Calculated properties

[r2SCAN meta-GGA] orthorhombic SrCd₆ZnAg₃ (Amm2), at 4 GPa: longest distance from Cd to its first shell of neighbours = 3.430 Å, change in volume = -5.581 %
[r2SCAN meta-GGA] monoclinic Ti₂CdI₄ (C2/m), -0.8% biaxial strain in the (001) plane: longest distance from Cd to its first shell of neighbours = 4.077 Å, strain normal to the (001) plane = 0.215 %
[HSE06 hybrid DFT] monoclinic AgCd₂AlSe₄ (Cm), +3% uniaxial strain along [100]: longest distance from Cd to its first shell of neighbours = 2.761 Å, mean transverse strain = -1.000 %
[HSE06 hybrid DFT] monoclinic ordered Mg₀.₂₅Cd₀.₇₅Se (C2/m), +1% uniaxial strain along [100]: longest distance from Cd to its first shell of neighbours = 2.851 Å, mean transverse strain = -0.283 %
[HSE06 hybrid DFT] triclinic CuAg₃Cd₂Ge₂S₂Te₆ (P1), at 4 GPa: longest distance from Cd to its first shell of neighbours = 2.810 Å, change in volume = -7.463 %
[HSE06 hybrid DFT] orthorhombic Mg₂Cd₃S₃Se₂ (Imm2), -0.5% uniaxial strain along [001]: longest distance from Cd to its first shell of neighbours = 2.642 Å, mean transverse strain = 0.203 %
[r2SCAN meta-GGA] orthorhombic Sr₉Cd₄Bi₉ (Pbam), -1% biaxial strain in the (010) plane: longest distance from Cd to its first shell of neighbours = 3.767 Å, strain normal to the (010) plane = 0.799 %
[r2SCAN meta-GGA] La2Cd2Ge (Cmcm), -0.75% uniaxial strain along [100]: longest distance from Cd to its first shell of neighbours = 2.783 Å
[HSE06 hybrid DFT] orthorhombic Cu₂CdGeS₂Te₂ (Fmm2): longest distance from Cd to its first shell of neighbours = 2.786 Å
[r2SCAN meta-GGA] monoclinic CdHgZn₆Te₈ (Cm), +1.5% uniaxial strain along [010]: longest distance from Cd to its first shell of neighbours = 2.820 Å, mean transverse strain = -0.426 %
[r2SCAN meta-GGA] Cd2Mg3S3Se2 (Imm2), -0.8% biaxial strain in the (010) plane: longest distance from Cd to its first shell of neighbours = 2.630 Å, strain normal to the (010) plane = 0.778 %
[HSE06 hybrid DFT] monoclinic Cd₂Hg₂S₃Se (Pm), -0.75% biaxial strain in the (010) plane: longest distance from Cd to its first shell of neighbours = 2.645 Å, strain normal to the (010) plane = 0.734 %
[r2SCAN meta-GGA] orthorhombic Cd₂LaNi (Cmcm): longest distance from Cd to its first shell of neighbours = 3.400 Å